DFT results

When polar orthorhombic (Pca21) Hf0.5Zr0.5O2 with uncompensated vacancies on 3.12% of the O sites ((001) film at -2% biaxial strain, one quasi-random Hf16Zr16O62 cell) is calculated with r2SCAN+rVV10, the Born effective charge Z* of Hf (average) is 5.29 e, the Born effective charge Z* of Zr (average) is 5.13 e and the Born effective charge Z* of O (average) is -2.69 e.